Calculated properties

crystal  system  functional  remark  binding energy (positive if bound) relative to 2 separate atoms of interstitial H 5.3 Å into the amorphous HfO2 (Fermi level at mid-gap of monolayer WSe2) [eV]  binding energy (positive if bound) relative to 2 separate atoms of interstitial H 5.3 Å into the amorphous HfO2 (Fermi level at the CBM of monolayer WSe2) [eV]
O vacancy with added 2 H near the interface of amorphous HfO2 on monolayer WSe2  2.0 Å into the amorphous HfO2 from interface 1  HSE06+D3(BJ)  one site in one model; the defect moves or rebonds away from this site; includes a wider rearrangement of the stack; a lower structure may be missing; not checked against measurements  0.82  2.88